Computed values

Formula & Symmetry & Method & Volume per atom [Å^3/atom] \\
\hline
tetragonal IrAgCu2 & P4/mmm & PET-OMat-S (machine-learned potential) & 14.0 \\
orthorhombic WMoRhCu & Pmmm & GAM & 14.5 \\
orthorhombic TiMo3 & Immm & r2SCAN+SOC & 15.5 \\
monoclinic Ca2Ag3Ga & Cm & BEEF-vdW & 24.0 \\